Computed values

Within r2SCAN meta-GGA, a (001)-oriented surface of Ca2Pb (dicalcium plumbide) (#62) is found to have a surface energy σ of 0.66 J/m2. Within r2SCAN, Reuss's bound at 300 K, GaSbO4 (gallium antimonate) (#65) is found to have a r2SCAN Reuss-averaged bulk modulus at room temperature of 189.1 GPa. Within HSE06 hybrid DFT, ordered Ga0.2Al0.8As (#160) is found to have a calculated band-gap energy of 2.06 eV. Within r2SCAN meta-GGA, V3O7 (trivanadium heptoxide) (#139) is found to have a rigidity modulus of 69 GPa and a Young's modulus (Y) of 182 GPa. Within Boltzmann equation in r2SCAN, BiDy3O3 (#2) (temperature: 300) is found to have an orientation-averaged phonon thermal conductivity at room temperature from r²SCAN Boltzmann transport calculations of 3.74 W/m-K, a lattice contribution to the thermal conductivity along the least conducting axis at room temperature, calculated by solving the BTE with the r²SCAN functional of 2.18 W/m-K, a lattice thermal conductivity anisotropy ratio κ_max/κ_min at room temperature (BTE, r2SCAN) of 2.13 and a mean relative phonon linewidth at room temperature (r2SCAN) of 1.1 %. Within r2SCAN meta-GGA, Co5Be3GeSi (R3m) is found to have a formation energy of -0.33 eV per atom. Within r2SCAN meta-GGA, antiperovskite PdFe3N is found to have a formation energy of -0.15 eV per atom. Within HSE06 hybrid DFT, Sn3Ge4Si (P-43m) is found to have a calculated band-gap energy of 0.43 eV. the Al2GaSi2As3(21-30) surface (#186) was studied in r2SCAN+rVV10, where its surface energy σ equals 1.12 J/m2. PdCa2Na7 (#129) was studied in r2SCAN, for the best-conducting or the mean polarisation, where its lowest plasmon energy for the electric field along the most conductive direction or averaged over directions equals 4.81 eV. Within r2SCAN, with independent particles, ordered Sn0.75Ge0.25 (#115) is found to have an extinction coefficient κ of the film at a wavelength of 193 nm of 2.07, a Re(ñ) of the film at 193 nm of 0.64 and a film thickness required to reach an optical density of 3 at 193 nm of 56 nm. Ga2BeO4 (#11) was studied in r2SCAN meta-GGA, where its V/N equals 11.2 Å³ per atom. Within r2SCAN meta-GGA, BaSnS3 (Pnma) is found to have a rigidity modulus of 27 GPa and a Young's modulus (Y) of 70 GPa. BeSb2 (#92) was studied in r2SCAN meta-GGA, where its calculated band-gap energy equals 0.90 eV. Within HSE06 hybrid DFT, 4H-gallium nitride (#186) is found to have a calculated smallest direct gap of 3.10 eV. Experimentally, GaN (2H, P63mc) has a band gap of 3.39 eV (300 K). Within r2SCAN meta-GGA, L10 NiCu (P4/mmm) is found to have a magnetization M of 0.18 μB per atom.